Calculated properties

| Formula | Case | Functional | Remark | Result |
|---|---|---|---|---|
| dehydrated surface of amorphous SiO2 bearing strained, exposed Si centers and 1.4 free OH groups per square nanometer | reaction PCl3 → PCl2* + Cl* (opening one of the surface's Si-O bonds), in-plane cell area 1.45 nm² | r²SCAN+rVV10 | this method missed its lab check on barriers; one patch of a glass that a learned potential made; the slab has a lower form | E_TS − E_IS, with the adsorbed state as initial state (IS) 0.43 eV; transition-state energy relative to the separated reactants -0.16 eV |
| H/Si(110) at a coverage of one H on every top-layer Si atom | etch step (*Si)(*SiH)SiF2 + HCl(g) → (*SiH)SiClF2 + *SiH (HCl breaking the Si-Si back bond; once the site has reacted with 1 HF), A_cell = 1.25 nm² | r²SCAN+rVV10 | this method missed its lab check on barriers | E(TS) − E(adsorbed reactants) 1.86 eV; transition-state energy relative to the separated reactants 1.62 eV; activation energy of the reverse reaction 3.10 eV |